According to GGA-PBEsol, the MoSi2-type Ti$_{2}$Pd (100) surface (4.6 Å film) has an electron work function of 3.83 eV.